Compound	Space group	Theory	Reflectance (450 nm) [%]	Reflectance (550 nm) [%]	Reflectance (633 nm) [%]	Reflectance (650 nm) [%]
tetragonal CaLaPd$_{5}$Ga$_{2}$	P4/mmm	r2SCAN	52	56	50	49
monoclinic V$_{5}$W$_{5}$Mo$_{2}$	C2/m	r2SCAN	57	56	58	59
tetragonal ScCu$_{5}$Zn$_{2}$	P4/mmm	r2SCAN	46	46	64	67
rhombohedral InPo	R3m	r²SCAN+rVV10	48	42	38	37
orthorhombic Tb$_{2}$Al	Pnma	r2SCAN	48	53	53	53
LaPd2Sn2	P21/m	r2SCAN	31	53	57	57
Ti2IrGa	Cmmm	r2SCAN	54	54	54	55
cubic Sm$_{3}$GaC	Pm-3m	r2SCAN	55	48	50	50
orthorhombic TlBa$_{3}$I$_{2}$	Immm	r²SCAN+rVV10	20	29	32	32
orthorhombic La$_{3}$InGe$_{2}$	Immm	r2SCAN	53	49	48	49
half-Heusler VFeSb	-	r2SCAN	53	46	44	43
tetragonal CaRu$_{2}$GeP	I4mm	r2SCAN	40	46	43	42
tetragonal Y$_{3}$Ru$_{2}$Ir	P4/mmm	r2SCAN	36	43	50	51
MnFeRh6	P4/mmm	r2SCAN	71	75	76	76
tetragonal nickel monoboride	I4$_{1}$/amd	r2SCAN	50	53	53	53
Y2MgPt2	P4/mbm	r2SCAN	44	49	61	62
hexagonal Cu$_{5}$As	P-62m	r2SCAN	64	62	65	65
tetragonal CeCr$_{2}$Si$_{2}$C	P4/mmm	r2SCAN	45	44	48	48
triclinic CaYbC$_{2}$Br	P-1	r2SCAN	13	19	29	30
CaPt2Cu3	P6/mmm	r2SCAN	47	54	59	60
orthorhombic Sc$_{2}$NiRhAl$_{4}$	Amm2	r2SCAN	48	51	55	55
orthorhombic LaMg$_{4}$Co	Pmma	r2SCAN	56	61	61	61
Mg3Ir4Ge4	Immm	r2SCAN	45	47	52	53
orthorhombic NiZrTe$_{2}$	Cmce	r²SCAN+rVV10	36	34	38	40
Er2CoGa8	P4/mmm	r2SCAN	62	63	64	64
rhombohedral Ca$_{4}$AgCd$_{3}$	R-3m	r2SCAN	49	42	47	60
hexagonal SrMg$_{2}$Cu$_{9}$	P6$_{3}$/mmc	r2SCAN	61	69	76	76
Hf2TaRh	P4/mmm	r2SCAN	45	57	61	62
trigonal Sr$_{3}$Fe$_{2}$GeO$_{9}$	P-3m1	r²SCAN+U	25	15	19	22
ZrCu4Si2	P42/mnm	r2SCAN	45	47	50	51
VMoFe2	P4/mmm	r2SCAN	53	51	58	59
Mg5Zn2	C2/c	r2SCAN	84	84	83	83